intermetallic MnFeAl2 [Pmmm], (001) facet, Mn termination above Al / r2SCAN / work function: 4.2 eV